* amorphous HfO2 with 6.7 OH/nm², HfCl4 adsorbed on a full inhibitor layer of isopropanol (bound by iPrOH + OH* → C3H7O* + H2O; 5.0 per nm²), 1.19 nm² cell: r2SCAN+rVV10 (remark: one patch of a glass that a learned potential made) d_min(Cl_molecule–H_inhibitor) 2.89 angstrom